DFT results

Compound; Symmetry; Case; Method; Remark; Result
1/2 Mo2Cl10(s) → MoCl5(g); -; P-1 phase, molecular solid, 1 formula unit in each primitive cell; r²SCAN-D4//rev-vdW-DF2; "the same calculation in rev-vdW-DF2 missed its lab check on differences between like compounds; the crystal has an imaginary mode; the crystal's electronic state is unsure"; "electronic energy change on sublimation (no vibrational terms) 83.3 kJ/mol; enthalpy of sublimation at 298 K 78.6 kJ/mol"
amorphous SiO2 slab terminated with OH at an areal density of 4.1 nm⁻²; -; etch step (*O)3SiF + HBr(g) → (*O)2SiBrF + *OH (HBr breaking the Si-O back bond), central Si with r(Si–F) = 1.56 Å and r(Si–O) = 1.61, 1.62, 1.63 Å before reaction, scissile bond 1.63 Å, A_cell = 1.45 nm²; r²SCAN+rVV10; "one patch of a glass that a learned potential made; one site of one small amorphous model; the surface is metastable, as it has a lower form"; "Si-Br distance at the transition state (a bond that the reaction forms) 2.36 Å; O-H distance at the transition state (a bond that the reaction forms) 0.97 Å; bromine–hydrogen separation in the transition state for the bond that breaks 2.37 Å; silicon–oxygen separation in the transition state for the bond that breaks 2.09 Å"
(100) germanium with a 2×1 dimer reconstruction and every dimer atom singly H-terminated; -; "etch step (*Ge)2GeF2 + HF(g) → (*Ge)GeF3 + *GeH (HF breaking the Ge-Ge back bond; once the site has reacted with 1 HF), in-plane cell area of 1.28 nm²"; r²SCAN+rVV10; -; "Ge-F distance at the transition state (a bond that the reaction forms) 1.96 Å; Ge-H distance at the transition state (a bond that the reaction forms) 1.81 Å; fluorine–hydrogen separation in the transition state for the bond that breaks 1.17 Å; scissile Ge–Ge bond length in the transition-state geometry 3.02 Å; lower bound on the imaginary frequency of the transition state 780 1/cm"
gallium(III) arsenide; F-43m, #216; intrinsic stacking fault (ISF) on (111), 3% out-of-plane tensile strain, with work against the resulting constant stress counted in the energy; LDA on r²SCAN geometries; -; electron potential-energy step across the fault, towards the cation face -0.008 eV
the gas-phase dissociative ionization e⁻ + AlF2I → AlF2⁺ + I + 2 e⁻; -; -; B2GP-PLYP-D3(BJ)//ωB97X-D3(BJ); not checked against measurements; Eth (thermochemical, 0 K) 12.12 eV
amorphous mixed oxide of indium, gallium and zinc in the atomic proportions 1:3:6; -; "Zn atom (with a share of the trapped electrons; neighbours O at 1.91 and 1.97 Å; nearest metal In at 2.61 Å; 3.76 Å from the defect) at interstitial H (charge -1; as a hydroxyl; nearest metals Zn at 2.4 Å, Zn at 2.4 Å, Zn at 2.6 Å, Ga at 2.7 Å and Ga at 2.8 Å)"; HSE06 ΔSCF on r²SCAN geometries; "not checked against measurements; a learned potential made the glass; metals trap two of the electrons, and in HSE06 such forms are almost never as stable as charge +1; includes a lasting rearrangement of the glass; without the cell's charged background, about 0.2 eV higher per unit of positive charge"; Zn 2p binding energy relative to the average for zinc in the defect-free film 0.38 eV
an isolated pair of neutral H and P atoms; -; lowest electronic state found, classical scattering by the repulsive part of the potential, by centre-of-mass energy; scalar-relativistic r²SCAN; not checked against measurements; "σm at 100 eV 0.729 Å²; σm at 300 eV 0.268 Å²; σm at 1000 eV 0.0736 Å²; σm at 3000 eV 0.0186 Å²"
gaseous CrO3; -; name: chromium trioxide; CCSD(T)//ωB97X-D3(BJ); "not checked against measurements; a large triples correction"; "vertical IP 12.59 eV; electron affinity at the fixed neutral geometry 3.19 eV"
wurtzite Ga0.75Sc0.25N with B on 16.7% of the cation sites; -; stress-free, one quasi-random Ga28Sc12B8N48 cell, single domain; LDA; not checked against measurements; "elastic stiffness constant C11 309 GPa; elastic stiffness constant C12 151 GPa; elastic stiffness constant C13 131 GPa; elastic stiffness constant C33 276 GPa; elastic stiffness constant C44 82 GPa"
2H-molybdenum disulphide; P6_3/mmc, #194; Mn replacing Mo; DD-RSH-CAM; -; "shortest Mn–S separation, defect charge +1 2.37 Å; Mn off-site displacement, q = +1 0.01 Å; shortest Mn–S separation, defect charge 0 2.36 Å; Mn off-site displacement, q = 0 0.10 Å; shortest Mn–S separation, defect charge -1 2.35 Å; Mn off-site displacement, q = -1 0.01 Å"
monoclinic hafnia; P2_1/c, #14; W replacing Hf, net magnetization 1 μB (q = +1), 2 μB (q = 0); r²SCAN; "the host also self-traps holes; such barriers missed their lab check, and real ones can be far lower"; Marcus barrier height for hole trapping at the defect with charge 0 1.00 eV
gaseous Ta(SH)4⁻; -; singlet, anion of: tetrakis(sulfanyl)tantalum; ωB97X-D3(BJ); a ground state's spin is unsure; "shortest center-to-ligand Ta-S distance 2.374 Å; longest Ta–S distance from the central atom to a ligand 2.394 Å; smallest S–Ta–S bond angle 90 °; maximum bond angle θ(S-Ta-S) 119 °"
additional lithium atom in the amorphous Ti42C17N41 matrix; -; starting positions at the largest voids, after relaxation, mean over sites; r²SCAN; a learned potential made the glass; "Bader charge of Li at rest 0.88 e; V_Bader(Li) at the energy minimum 3.2 Å^3; μ(Li) at the equilibrium site 0.0 μB; d_min(Li–X) at rest, X = any neighbouring atom 2.02 Å"
magnesia; -; P replacing O, net magnetization 0 μB (q = +5), 1 μB (q = +4); r²SCAN; "it has rearranged away from the named sites; one charge is never the lowest (negative U); an unsure charge correction; the carrier changes its orbital on the way; one vibration describes it poorly; from an extrapolated curve; such barriers missed their lab check, and real ones can be far lower"; Eb,n (classical, CC diagram, q = +5 before capture) 2.05 eV
surface-fluorinated β-Ga2O3(010), 11.6 F nm⁻²; -; reaction Ga* + F* + SiI4(g) → GaI* + SiFI3(g) at a top Ga atom (originally bonded to 3 F and 2 O), cell area 1.37 nm²; RPBE//r²SCAN+rVV10; "not checked against measurements; the surface is metastable, as it has a lower form"; ΔE of ligand uptake -0.97 eV
CF3C(O)CCO(ads) → CC(CF3)O(ads) + CO(ads) on Ir(211); -; -; optB88-vdW//rev-vdW-DF2; the same calculation in rev-vdW-DF2 missed its lab check; activation energy from the adsorbed reactant 0.64 eV
bare Cu(111) versus amorphous Si3N4 with 4.3 NH2 and 4.3 NH per nm²; -; "initial uptake of tetrakis(tert-butoxo)hafnium after the inhibitor pyridine (100 Pa; a full layer wherever it stays), precursor at 10 Pa"; transition-state theory on rev-vdW-DF2//r²SCAN+rVV10 (no better than guessing on published processes); "this method missed its lab check on sticking probabilities; first steps on ideal surfaces, not a film's selectivity; one patch of a glass that a learned potential made; the slab has a lower form; this approach missed its lab check on selectivity; uptake on Cu(111) is rough"; base-10 logarithm of the uptake rate on Cu(111) relative to Si3N4 at 150 °C -2.0
amorphous mixed oxide of indium, gallium and zinc in the atomic proportions 2:1:2; -; O atom (bonded to 2 In and 2 Zn at 1.99 to 2.22 Å), pristine structure from quench run 3; LAK on r²SCAN geometries; "such values missed their lab check; a learned potential made the glass"; ¹⁷O NMR quadrupolar coupling parameter C_Q 3.32 MHz
reaction CHClI⁺(g) → CClI(g) + H⁺(g); -; -; ωB97M-V//ωB97X-D3(BJ); not checked against measurements; energy change on dissociation at 0 K 9.25 eV
rock salt AlN; -; stress-free; HSE06 on r²SCAN+rVV10 geometries; the same calculation in r2SCAN+rVV10 missed its lab check; energy above the wurtzite phase 290.4 meV per formula unit
CuAl; C2/m, #12; W replacing Al, crystallographic position 2d, occupied by Al in the ideal crystal, for the cell choice having β = 125°; r²SCAN + defect scattering theory; not checked against measurements; "direction-averaged residual resistivity per atomic percent in the dilute limit 47.7 μΩ cm per at.%; a-axis residual resistivity per atomic percent in the dilute limit 64.5 μΩ cm per at.%; b-axis residual resistivity per atomic percent in the dilute limit 33.8 μΩ cm per at.%; dilute-limit defect resistivity per at.% for current along c 41.6 μΩ cm per at.%"
SiF2I2 on CsCl-structured RuSi(110), mixed Ru/Si termination; -; -; optB88-vdW//rev-vdW-DF2; "the same calculation in rev-vdW-DF2 missed its lab check; an adsorbed state has a lower form, perhaps behind a barrier"; "Ead (negative = bound) -0.86 eV; E_f (vs. HF(g), SiH4(g), HI(g), H2(g)) -4.76 eV"
HF-mediated Si–N bond breaking with H3O⁺ participation in the Si(NH2)3-NHSiH3 cluster model of SiN_x in aqueous media; -; associative mechanism, 3 additional explicit waters, preformed etchant complex at 1 mol/L; ωB97M-V/C-PCM//B3LYP-D4; "this method missed its lab check; in ωB97M-V/SMD it lies below a neighboring minimum, so is no barrier from that side"; Gibbs free energy of the fourth transition state (H transfer) relative to the separated reactants at 25 °C -118.6 kJ/mol
N-vacancy defect near the interface between Si4O5N2 and Si(001); -; interface 1, depth 4.1 Å into a-Si4O5N2, 3 silicon neighbors; HSE06; "one site in one model; the defect moves or rebonds away from this site"; "net spin moment, q = -1 0.00 μB; shortest Si···Si separation across the vacancy, charge state -1 2.86 Å"